SrMgAu4Zn2 (R-3m)
functional: DFT (r2SCAN)
bare Drude plasma energy: 6.02 eV
minimum unscreened ħω_p over polarizations: 3.65 eV
lowest plasmon frequency: 7.67 eV
plasmonic FOM (−Re ε/Im ε) at 633 nm: 1.3
solar absorptance α_s (opaque): 25 %
daylight transmission at 10 nm thickness: 33 %

Fe₂RhPt₆ (No. 12)
functional: DFT (r2SCAN)
D(E_F): 0.73 per eV per atom

Sn₇Cl₂F₁₂ (No. 174)
functional: DFT (r2SCAN)
average partial charge on tin by Bader partitioning: 1.61 e
average partial charge on chlorine by Bader partitioning: -0.75 e
average partial charge on fluorine by Bader partitioning: -0.81 e

LaW₂Ge₂C (No. 123)
functional: DFT (r2SCAN)
ρλ figure of merit along the worst transport axis: 26.4 ×10⁻¹⁶ Ω m²

Ca₆ON₂F₃ (No. 12)
functional: DFT (r2SCAN)
dE_g/dP: 23.7 meV/GPa
computed ∂E_g/∂(ln V): -1.62 eV
computed dE_g^dir/d ln V: 4.96 eV
relative change in magnetic moment per unit volumetric strain, (dM/M)/(dV/V): -0.03
hydrostatic bulk modulus: 68.4 GPa

SrPd₂In₂ (No. 139)
functional: DFT (r2SCAN)
volume: 23.6 A^3/atom

KCuIrBr6 (C2)
functional: r²SCAN+rVV10 shifted to the HSE06 gap
computed absorption threshold measured from the band-gap energy: 0.08 eV
threshold energy for direct absorption of 10 per micrometer: 1.79 eV
absorption coefficient at 589 nm from direct transitions: 8.0 per μm
photovoltaic efficiency limit of a 0.5 μm film from direct optical transitions: 27.8 %

Sr₃ScAs₃ (No. 62)
functional: DFT (r2SCAN)
bandgap (r2SCAN, SOC not included): 1.53 eV